- Y atom occupying an Ta site in amorphous TaB2, averaged over the different sites: PBEsol on r2SCAN geometries (remark: not checked against measurements; a learned potential made the glass; sites were chosen for an easy hop of the host's atom) binding energy to a neighboring Ta vacancy (positive = attractive) 0.29 eV, Em (hop into adjacent Ta vacancy) 1.33 eV, activation energy offset from tantalum self-diffusion by vacancy hopping (migration energy difference minus vacancy binding energy) -0.93 eV
- Si on Ta's site in amorphous Ir45Ta55, mean over sites: r2SCAN (remark: not checked against measurements; a learned potential made the glass; only 2 sites gave a value; sites were chosen for an easy hop of the host's atom) binding energy to a neighboring Ta vacancy (positive = attractive) -0.71 eV, Em (hop into adjacent Ta vacancy) 0.61 eV